Task: estimate the SCAN result for BaHgO2 (R-3m, rhombohedral) (biaxial ε∥ = -1.5%, (0001) plane).
Answer: strain energy per atom 2.467 meV atom⁻¹ and average in-plane stress (tensile positive) -0.993 GPa

Task: estimate the PET-OMAD-S (machine-learned potential) result for cubic cadmium telluride (F-43m, cubic) (biaxial ε∥ = +3%, (001) plane).
Answer: strain energy per atom 7.136 meV atom⁻¹ and average in-plane stress (tensile positive) 1.050 GPa

Task: estimate the MS2 result for zinc-blende gallium arsenide (F-43m, cubic) (biaxially strained by +3% in the (111) plane, cell otherwise fixed).
Answer: strain energy per atom 21.83 meV atom⁻¹ and average in-plane stress (tensile positive) 4.372 GPa

Task: estimate the DFT (PBEsol) result for zinc-blende aluminum phosphide (F-43m, cubic) (biaxially strained by +1.6% in the (110) plane, cell otherwise fixed).
Answer: strain energy per atom 6.476 meV atom⁻¹ and average in-plane stress (tensile positive) 3.142 GPa

Task: estimate the PET-MAD-S 1.6+D3(BJ) (machine-learned potential) result for Na3As-type lithium phosphide (biaxial ε∥ = +1%, (11-20) plane).
Answer: strain energy per atom 0.986 meV atom⁻¹ and average in-plane stress (tensile positive) 1.097 GPa

Q: What does SCAN give for hexagonal diamond Si (P63/mmc) (+1% biaxial strain in the (0001) plane)?
A: The strain energy per atom is 2.986 meV atom⁻¹ and the average in-plane stress (tensile positive) is 2.427 GPa.

Q: What does DFT (PBE) give for antifluorite lithium sulfide (Fm-3m, cubic) (-3% [111] uniaxial strain, lateral dimensions fixed)?
A: The strain energy per atom is 3.914 meV atom⁻¹ and the stress along the uniaxial loading direction (positive for tension) is -2.768 GPa.

Q: What does DFT (PBEsol) give for magnesium aluminate spinel (Fd-3m, cubic) (biaxial ε∥ = -1.5%, (001) plane)?
A: The strain energy per atom is 3.591 meV atom⁻¹ and the average in-plane stress (tensile positive) is -3.891 GPa.

Task: estimate the PET-OMAD-S (machine-learned potential) result for galena (lead(II) sulfide) (biaxial ε∥ = +2%, (001) plane).
Answer: strain energy per atom 8.715 meV atom⁻¹ and average in-plane stress (tensile positive) 2.579 GPa

Task: estimate the PET-OMat-S+D3(BJ) (machine-learned potential) result for 2H-SiC (P63mc) (-0.5% biaxial strain in the (10-10) plane).
Answer: strain energy per atom 0.882 meV atom⁻¹ and average in-plane stress (tensile positive) -2.794 GPa

Task: estimate the PET-MAD-S 1.6 (machine-learned potential) result for zinc-blende ZnS (F-43m) (-1% uniaxial strain along [111]).
Answer: strain energy per atom 0.740 meV atom⁻¹ and stress along the uniaxial loading direction (positive for tension) -1.191 GPa

Q: What does GFN1-xTB (tight binding) give for ordered In0.5Ga0.5N (P3m1, trigonal) (biaxially strained by -3% in the (0001) plane, cell otherwise fixed)?
A: The strain energy per atom is 17.64 meV atom⁻¹ and the average in-plane stress (tensile positive) is -6.798 GPa.

Q: What does DFT (PBE) give for rhombohedral perovskite potassium niobate (biaxial ε∥ = -1.5%, (0001) plane)?
A: The strain energy per atom is 5.113 meV atom⁻¹ and the average in-plane stress (tensile positive) is -4.328 GPa.

Task: estimate the MS2 result for rock-salt barium selenide (biaxial ε∥ = +1.5%, (001) plane).
Answer: strain energy per atom 4.618 meV atom⁻¹ and average in-plane stress (tensile positive) 1.338 GPa

Task: estimate the SevenNet-0 (machine-learned potential) result for rock-salt titanium nitride (biaxial ε∥ = -0.5%, (110) plane).
Answer: strain energy per atom 0.761 meV atom⁻¹ and average in-plane stress (tensile positive) -2.543 GPa

Task: estimate the DFT (PBEsol) result for cubic boron arsenide (F-43m, cubic) (uniaxial [111] strain of +1.2%).
Answer: strain energy per atom 1.957 meV atom⁻¹ and stress along the uniaxial loading direction (positive for tension) 3.859 GPa